{"formula": "Ti₃Mn₅", "sg": "Im-3m", "xc": "mTASK", "calculated E_gap [eV]": 0.00}